Crystal  Symmetry  Theory  Phonon contribution to the Helmholtz free energy (T = 50 K) [meV per atom]  Phonon contribution to the Helmholtz free energy (T = 100 K) [meV per atom]  Phonon contribution to the Helmholtz free energy (T = 200 K) [meV per atom]  Phonon contribution to the Helmholtz free energy (T = 298 K) [meV per atom]  Phonon contribution to the Helmholtz free energy (T = 600 K) [meV per atom]  Phonon contribution to the Helmholtz free energy (T = 1000 K) [meV per atom]
Ba$_{4}$In$_{2}$Se$_{2}$S$_{5}$  #127  r2SCAN+rVV10  26  20  -4  -39  -190  -449
L12 NbRu$_{3}$  -  r²SCAN  28  25  6  -24  -159  -398
K$_{3}$Rh(C$_{2}$O$_{4}$)$_{2}$Cl$_{2}$·4H$_{2}$O  #12  r²SCAN  145  143  132  115  33  -122
NiAs-type MgSe  P63/mmc  r²SCAN  32  29  12  -16  -145  -376
Al2Si2O5(OH)4  P1  r2SCAN+rVV10  146  146  141  132  77  -43
Sr2AlO4  I4/mmm  r²SCAN  56  55  45  26  -68  -250
Rh$_{2}$Sn  #62  r²SCAN  27  23  2  -30  -172  -420
tetragonal Nb$_{3}$Si  -  r²SCAN  41  38  24  0.0  -114  -325
MgSb2O4  P42/mbc  r²SCAN  63  60  49  31  -64  -244
ZrAs$_{2}$O$_{7}$ (zirconium pyroarsenate)  #15  r²SCAN  77  75  65  49  -35  -201
LiHgPO4  P-421m  r2SCAN+rVV10  82  80  69  52  -33  -199
Mg$_{3}$WN$_{4}$  #31  r²SCAN  79  78  71  59  -14  -165